With DFT-PBEsol, we obtain for LaTiNbO6 in P-31c a frequency of the lowest Γ-point optical mode (negative values denote imaginary frequencies) of -72.53 cm-1, an ε_∞ (isotropic average) of 5.218, a mean long-wavelength refractive index of 2.284 and a Δn (n_e − n_o) of -0.262.
Calculations on Pb2SiC in R3m (under an applied pressure of 0.5 GPa) with HISS yield a calculated band gap of 0.0 eV.